Computed values

formula & space group & case & theory & remark & formation energy per atom relative to the parent bulk crystal at 0 K [eV per atom] & surface excess energy based on nominal area at 0 K [J m-2] \\
\hline
ScAl & #221 & free-standing 0.72 nm thick (110) film, number of atomic layers N = 3 & PBEsol on rescaled r2SCAN geometries & not checked against measurements & 0.504 & 1.53 \\